Simulation summary

r2SCAN molecular dynamics gives the recoil ejection of SiF from the surface of Si(111) with singly terminated top-layer atoms (5.2 per nm² carrying F instead of Cl, any others keeping Cl) (single trajectory, recoil energy 7.684 eV, whole SiF group kicked along the outward surface normal, 3 Si–Si bonds to the surface, group's Si atom 2.06 Å below the topmost atom, 1.15 nm² cell, 0 K) an E_kin,⊥(SiF) at t = 113.58 fs of 1.02 eV.